{"formula": "Li2CdGeSe2Te2", "sg": "Fmm2", "xc": "PBEsol", "remark": "doubtful", "hole effective mass (harmonic mean over directions) [m_0]": 0.681}
{"formula": "RbKZrCl6", "sg": "I-4", "xc": "LDA", "remark": "doubtful", "hole effective mass (harmonic mean over directions) [m_0]": 2.224}
{"formula": "C16H12N8Se2", "sg": "P-1", "case": "P = 4.5 GPa", "xc": "mBJ", "remark": "doubtful", "hole effective mass (harmonic mean over directions) [m_0]": 3.364}
{"formula": "Hf2SnSSe5", "sg": "Cm", "xc": "r2SCAN+D3(BJ)", "hole effective mass (harmonic mean over directions) [m_0]": 0.527}